r2SCAN gives an O vacancy with added 2 H near the interface of amorphous SiO2 on amorphous InGaZnO4 (model 2) (1.3 Å into the amorphous InGaZnO4 from interface 2) (remark: one site in one model; a lower structure may be missing; not checked against measurements) an Eb (positive = bound) vs. 2 isolated interstitial H atoms 5.0 Å into a-InGaZnO4, EF at the CBM of a-InGaZnO4 of 0.10 eV.